{"formula": "α-quartz SiO2(10-10) bearing 7.6 vicinal Si-OH per nm²", "case": "Cl atom (bonded to B; accepting an H bond from O; one of 3 alike) of intact adsorbed BCl3, adsorbate coverage of 0.76 per nm²", "xc": "r²SCAN ΔSCF on r²SCAN+rVV10 geometries", "remark": "its lab check passed, but had no case like this", "Cl 2p3/2 core-level binding energy (CLBE, from the surface's pre-adsorption vacuum level, aligned to one measured peak) [eV]": 205.00}
{"formula": "Al diffusion along the Σ7 (21-30)[0001] symmetric tilt grain boundary in hcp Ru", "xc": "RPBE", "remark": "the same calculation in r2SCAN missed its lab check", "activation energy for diffusion along [0001] (including any defect formation energy) [eV]": 2.34, "activation energy for diffusion along [4-510] (including any defect formation energy) [eV]": 3.20}
{"formula": "CCCHCHCHCC* dissociation into CCHCHCHCC* and C* on Rh(100)", "xc": "harmonic transition-state theory on rev-vdW-DF2", "remark": "this method missed its lab check on barriers; the barrier may be far too high, as the path may not begin at the reactant's lowest pose", "log10 k_f(200 °C) in s⁻¹": -1.5, "log10 k_f(300 °C) in s⁻¹": 1.2, "log10 k_f(400 °C) in s⁻¹": 3.1, "common logarithm of the rate constant of the back reaction in s⁻¹ per site, at 300 °C and unit coverages": -4.6}
{"formula": "rutile GeO2", "sg": "P42/mnm", "case": "Cu migration by the interstitial mechanism, path: the lowest for long-range travel along one line, charge +1", "xc": "r2SCAN meta-GGA", "remark": "a rival form or path lies close; not checked against measurements", "activation volume for migration (positive when the barrier increases with pressure) [Å^3]": 0.7, "dE_m/dε for in-plane biaxial strain, (001) plane (ε > 0 in tension) [meV/%]": -37, "minimum strain derivative of the migration barrier over orientations, uniaxial stress along [100] (tensile strain positive) [meV/%]": -52, "maximum strain derivative of the migration barrier over orientations, uniaxial stress along [100] (tensile strain positive) [meV/%]": 33}
{"formula": "gas-phase silylation Ir(acac)(CO)2 + SiH2Cl2 → Ir(SiHCl2)(CO)2 + Hacac", "case": "Hacac: acetylacetone (enol), acac: acetylacetonate", "xc": "ωB97X-D3(BJ)", "remark": "an atom bridges the metal and another atom in the product", "length of the newly formed H–O bond in the second product [Å]": 1.01, "Mayer bond order between the newly bonded H and O atoms in the second product": 0.86}
{"formula": "GaN(0001) with OH and H2O coadsorbed in a 3:1 ratio and occupying all top-layer Ga sites", "case": "band of the Ga-O stretch of OH2 bonded to Ga (mixed with the torsion of OH bonded to Ga; 4 modes per cell), computational cell 1.0 nm² in area", "xc": "rev-vdW-DF2", "remark": "the slab has an unscreened polarization field", "intensity-weighted mean harmonic frequency [cm⁻¹]": 466}
{"formula": "vitreous LaAlO3", "case": "one Ar atom, at one cell's bottleneck, in a ring of 4 Al, 2 La and 6 O atoms, centred 1.13 Å from the nearest atom of the undisturbed glass, closest contact Ar to O 2.59 Å", "xc": "PBE0-D3(BJ) on r²SCAN+rVV10 geometries", "remark": "not checked against measurements; a learned potential made the glass; bonds of the glass change; counted from a lower form of the glass; a structure isn't fully relaxed", "diffusion activation energy E_D (maximum along the most favourable pathway through the glass, measured from the most stable site) [eV]": 3.04}
{"formula": "4H-silicon carbide", "case": "vacancy–Ge defect pair (V_C–Ge_Si), minimum-energy configuration at every charge state", "xc": "DD-r²SCAN", "remark": "not checked against measurements", "relaxation volume in charge state +2 with the Fermi level at the valence band maximum [Å^3]": 1.9, "Ω_rel for q = +2 with E_F at the conduction-band minimum [Å^3]": 2.9, "strain derivative of the defect formation energy, dE_f/dε, for biaxial tension in the (001) plane, q = +2, E_F at the VBM [meV/%]": -87, "strain sensitivity of the defect formation energy under [100] uniaxial tensile stress, signed minimum over orientations (q = +2, Fermi level at VBM) [meV/%]": -60, "max. dE_f/dε over orientations (uniaxial stress ∥ [100], tensile ε > 0, q = +2, E_F = E_VBM) [meV/%]": -22}
{"formula": "the gas-phase protolysis WH2Cp2 + CH3C(O)OH → WH2(CH3C(O)O)Cp + CpH", "xc": "transition-state theory with Eckart tunneling on r²SCAN-D4//ωB97X-D3(BJ)", "remark": "the same calculation in ωB97M-V missed its lab check on rates", "log10 of the high-pressure-limit rate constant (cm³ molecule⁻¹ s⁻¹) at 100 °C": -33.0, "log10 of the high-pressure-limit rate constant (cm³ molecule⁻¹ s⁻¹) at 200 °C": -29.2, "log10 of the high-pressure-limit rate constant (cm³ molecule⁻¹ s⁻¹) at 300 °C": -26.7, "log10 of the high-pressure-limit rate constant (cm³ molecule⁻¹ s⁻¹) at 400 °C": -24.9}
{"formula": "amorphous indium gallium zinc oxide with an atomic ratio of In:Ga:Zn = 1:1:2", "case": "Zn atom (neighbours O at 1.94, 1.97 and 2.06 Å; H at 1.85 Å; nearest metal In at 2.97 Å; 1.85 Å from the defect) at an O vacancy holding one H (charge -1; as H on metal; the missing O was bonded to 2 In and 2 Zn; nearest metals Zn at 1.7 Å, Zn at 2.0 Å, In at 2.1 Å, In at 2.1 Å and In at 3.1 Å)", "xc": "r²SCAN ΔSCF", "remark": "not checked against measurements; a learned potential made the glass; it may ionize in a larger cell; metals trap two of the electrons, and in HSE06 such forms are almost never as stable as charge +1; without the cell's charged background, about 0.2 eV higher per unit of positive charge", "XPS chemical shift ΔE_b of the Zn 2p level relative to its mean in the defect-free film [eV]": 0.59}
{"formula": "Ga7AlAs8", "sg": "F-43m", "case": "Rh on Al's site, an ordered alloy", "xc": "DD-RSH-CAM", "remark": "spin-orbit coupling matters here, and is left out; less sure for a partly filled d or f shell; a charge may not be stable", "double acceptor level (-1/-2) above E_v [eV]": 1.51, "double acceptor level (-1/-2) below E_c [eV]": 0.20}
{"formula": "diamond-cubic Ge", "sg": "Fd-3m", "case": "interstitial F next to interstitial O, at the measured lattice, charge -1, Cs symmetry", "xc": "HSE06 hybrid DFT", "remark": "the cell may be too small", "mean bond length d_O–Ge from the defect O to its 2 nearest Ge atoms (64-atom host supercell, 1×1×1 k-mesh) [Å]": 1.767, "minimum F-Ge bond distance at the defect in the 64-site cell with one k-point [Å]": 2.220}
{"formula": "one Cl atom on free-standing monolayer 1H-WS2 with two S vacancies, one in each face and as close as they can be", "case": "at the transition state for passing through", "xc": "RPBE-D3(0) on r²SCAN+rVV10 geometries", "remark": "bonds of the sheet break open", "net spin moment [μ_B]": 1, "m_opp,max within the PAW sphere [μ_B]": 0.24, "largest local magnetic moment (magnitude, within the PAW sphere) [μ_B]": 0.47}
{"formula": "wurtzite zinc(II) oxide", "sg": "P6_3mc", "case": "vacancy–Cu defect pair (V_O–Cu_Zn), charge 0, spin 1/2, about Cs symmetry, nucleus: Zn with 3 O at 2.01 Å, 3.03 Å from the atom with the most spin, mean of 2 alike", "xc": "r²SCAN on HSE06 geometries", "remark": "this charge is never the stable one", "eQV_zz/h (⁶⁷Zn) [MHz]": 4.43, "∫(ρ↑ − ρ↓) dV over the atom's Voronoi cell [electrons]": 0.003}
{"formula": "gallium zinc oxide (amorphous, 1 Ga per 1 Zn)", "case": "O atom (of a hydroxyl; neighbours Zn at 1.92 Å (which has 4 O), Zn at 2.11 Å (4 O), Zn at 2.21 Å (4 O); H at 0.976 Å; 0.98 Å from the defect) at interstitial H (charge +1; as a hydroxyl; nearest metals Zn at 2.4 Å, Zn at 2.4 Å, Zn at 2.4 Å, Zn at 2.7 Å and Ga at 2.7 Å), broadening = 1 eV, energy calibrated to expt. ZnO peak", "xc": "LAK with a full core hole on r²SCAN geometries", "remark": "such values missed their lab check; a learned potential made the glass", "oxygen K-edge photoabsorption onset (defined by σ reaching 0.25 Mb) [eV]": 533.68, "centre of gravity of the oxygen K-edge X-ray absorption spectrum over 528–548 eV [eV]": 539.16, "E_peak (O K-edge XAS, peak 1 of 3) [eV]": 535.8, "energy position of oxygen K-edge XANES peak 2 of 3 [eV]": 538.3, "E_peak (O K-edge absorption, peak 3 of 3) [eV]": 542.9}
{"formula": "intermediate in the aqueous oxidation of the Si-Si bond of SiH(OSiH3)2-SiH3 (a cluster model of silicon's native oxide) by H2O2 with NH3", "case": "3 further explicit waters, etchant at 1 mol/L, its parts already together, multistep oxidation; at this point: adduct", "xc": "B3LYP-D4/C-PCM", "Si–Si_LG distance (LG: leaving group) [Å]": 2.368}